Computed values

* Ag2 Ge1 Sn1 in P4/mmm: PBEsol (remark: doubtful) mean magnitude of the group velocity on the Fermi surface 9.892 10⁵ m/s
* SrPb2Bi in P4/mmm: HSE06 mean magnitude of the group velocity on the Fermi surface 6.723 10⁵ m/s
* B2 AlPt in Pm$\bar{3}$m: PBEsol (remark: doubtful) mean magnitude of the group velocity on the Fermi surface 9.174 10⁵ m/s
* RhAuSn$_2$ intermetallic in P$\bar{3}$m1: rMS-RPBEl (remark: doubtful) mean magnitude of the group velocity on the Fermi surface 8.522 10⁵ m/s
* L1₂-ordered Pd$_3$Ag, -2.25% (001) biaxial strain: PBEsol (remark: doubtful) mean magnitude of the group velocity on the Fermi surface 3.121 10⁵ m/s, E(ε) − E(0) 9.190 meV/atom
* TiCuAl$_2$ intermetallic in R3m: HSE06 (remark: doubtful) mean magnitude of the group velocity on the Fermi surface 4.592 10⁵ m/s
* CaZn2Sn in Fm-3m: PBEsol (remark: doubtful) mean magnitude of the group velocity on the Fermi surface 6.660 10⁵ m/s
* Bi2Pt in Fm-3m: optB88-vdW (remark: doubtful) mean magnitude of the group velocity on the Fermi surface 7.993 10⁵ m/s
* WTa intermetallic in Fd$\bar{3}$m: HSE06 (remark: doubtful) mean magnitude of the group velocity on the Fermi surface 7.526 10⁵ m/s
* Ni2CuGa in P4/mmm, +4.5% shear strain between [110] and [001]: OFR2 (remark: doubtful) mean magnitude of the group velocity on the Fermi surface 3.772 10⁵ m/s
* CaAg$_2$In intermetallic in Fm$\bar{3}$m: HSE06 (remark: doubtful) mean magnitude of the group velocity on the Fermi surface 9.322 10⁵ m/s
* L12 PdCu$_3$: PBEsol (remark: doubtful) mean magnitude of the group velocity on the Fermi surface 6.159 10⁵ m/s